RPBE run on CaBe2Ge2-type LaNi2As2, (112) surface (remark: on (112), next to La and Ni) finished: barrier to splitting gaseous CO2 in RPBE = 0.54 eV, barrier to splitting adsorbed CO2 in RPBE = 1.23 eV, transition-state energy for splitting CO2 in RPBE = 0.54 eV